According to HSE06, a TiN(001)/a-HfO2/TiN(001) stack with 5.2 additional O atoms per nm² (interface 2) (remark: one small model of the interface; this method failed its lab check on electron barriers) has a hole Schottky barrier height at the metal/oxide interface of 2.54 eV.
At the LAK level, a W(110)/a-Al2O3/W(110) stack with 6.2 additional O atoms per nm² (interface 2) (remark: one small model of the interface; the same calculation in HSE06 failed its lab check on electron barriers) shows a hole Schottky barrier height at the metal/oxide interface of 3.23 eV.
At the HSE06 level, a Mo(110)/a-SiO2/Mo(110) stack with 1.8 additional O atoms per nm² (interface 1) (remark: one small model of the interface; this method failed its lab check on electron barriers) shows a hole Schottky barrier height at the metal/oxide interface of 4.43 eV.
According to LAK, a TaN(001)/a-Al2O3/TaN(001) stack with 4.8 additional O atoms per nm² (interface 2) (remark: one small model of the interface; the same calculation in HSE06 failed its lab check on electron barriers) has a hole Schottky barrier height at the metal/oxide interface of 2.72 eV.
At the HSE06 level, a TiN(001)/a-Ta2O5/TiN(001) stack with 5.2 additional O atoms per nm² (interface 2) (remark: one small model of the interface; this method failed its lab check on electron barriers) shows a hole Schottky barrier height at the metal/oxide interface of 2.76 eV.
At the PBEsol level, a stack of monoclinic HfO2(010) between W(110) electrodes (interface 1) (remark: one small model of the interface; the same calculation in HSE06 failed its lab check on electron barriers) shows a hole Schottky barrier height at the metal/oxide interface of 3.19 eV.
According to HSE06, a stack of monoclinic HfO2(001) between TaN(001) electrodes (interface 2) (remark: one small model of the interface; this method failed its lab check on electron barriers) has a hole Schottky barrier height at the metal/oxide interface of 4.97 eV.